We ran r²SCAN+rVV10 on one Re atom on free-standing monolayer 1H-MoS2 with O in place of one S of the upper face (where it lands from below) and found that its QTAIM charge of Re is 0.68 e, its Hirshfeld spin population of Re, N↑ − N↓ is 1.67 μ_B, its total magnetisation is 3 μ_B, its distance of closest approach between Re and S atoms is 2.21 angstrom and its distance of closest approach between Re and Mo atoms is 2.82 angstrom.

We ran r²SCAN+rVV10 on single Re atom on freestanding monolayer 1H-WSe2 with a V_W defect (binding site reached from above the sheet) and found that its QTAIM charge of Re is 0.71 e, its Hirshfeld spin population of Re, N↑ − N↓ is 0.43 μ_B, its total magnetisation is 1 μ_B, its distance of closest approach between Re and Se atoms is 2.48 angstrom and its distance of closest approach between Re and W atoms is 3.17 angstrom.

We ran r²SCAN+rVV10 on Re single atom on pristine 1T-phase PtS2 monolayer, free-standing (at the relaxed adatom position) and found that its QTAIM charge of Re is 1.32 e, its Hirshfeld spin population of Re, N↑ − N↓ is 1.57 μ_B, its total magnetisation is 3 μ_B, its distance of closest approach between Re and S atoms is 2.25 angstrom and its distance of closest approach between Re and Pt atoms is 2.46 angstrom.

When one Re atom on an ideal, vacancy-free hexagonal bilayer SiO2 film (free-standing) (at the relaxed adatom position) is calculated with r²SCAN+rVV10, the QTAIM charge of Re is 0.05 e, the Hirshfeld spin population of Re, N↑ − N↓ is 4.99 μ_B, the total magnetisation is 5 μ_B, the distance of closest approach between Re and O atoms is 3.85 angstrom and the distance of closest approach between Re and Si atoms is 4.53 angstrom.

We ran DFT (PBEsol) on (0001) cleavage through a layer of substitutional Re on Co sites in cobalt (space group P63/mmc) (Re coverage 4.78 atoms nm⁻² or 1 per 4 primitive 1×1 cells, no net cell charge, cleavage through a 1.98 Å interlayer gap, Re on the relaxed free surface after separation) and found that its q_Bader(Re) is 0.04 e, its shortest rhenium-cobalt distance is 2.427 angstrom, its height h_Re above the highest host surface atom is -0.03 angstrom and its Re site moment, m(Re) is 0.33 μ_B.